Simulation summary

[PBE+D3] orthorhombic Al2Ga2In4SbAs7 [No. 38] (remark: doubtful: it includes the strain energy of another functional's geometry): mixing enthalpy with respect to Pmm2 In2GaAlSb4 and Pmm2 In2GaAlAs4 = 5.665 meV atom⁻¹